* CsLu2F7 in Cmmm, gap: own, wavelength: 165, thickness: 500: r²SCAN Δn at 165 nm 0.007, Abbe coefficient 74.4